| formula | space group | functional | average electron effective mass [m_e] |
|---|---|---|---|
| Pb2MnWO6 | Fm-3m | r2SCAN+U | 1.20 |
| Ga₁₁O₁₅N | P1, No. 1 | r2SCAN meta-GGA | 0.26 |
| Rb₃Tb₂DyTe₆ | C2/m, No. 12 | r2SCAN+rVV10 | 0.48 |
| NaPb2BiBr8 | P2/m | r2SCAN+rVV10 | 1.10 |
| C₁₁H₁₅ClN₄O₂ | P-1, No. 2 | r2SCAN+rVV10 | 7.30 |
| Li₂H₂Te | Immm, No. 71 | r2SCAN meta-GGA | 0.38 |
| Y₂GeCl₂ | P-3m1, No. 164 | r2SCAN+rVV10 | 0.32 |
| Pd₂GeO₆ | Pnnm, No. 58 | r2SCAN meta-GGA | 0.98 |
| Ba₂OS | Pnma, No. 62 | r2SCAN+rVV10 | 0.57 |
| C₄H₈N₁₆O₂ | P-1, No. 2 | r2SCAN+rVV10 | 12.00 |
| Sr₂DyMoO₆ | P2₁/c, No. 14 | r2SCAN+U | 1.00 |
| K₃CuO₂ | P4₁2₁2, No. 92 | r2SCAN meta-GGA | 0.67 |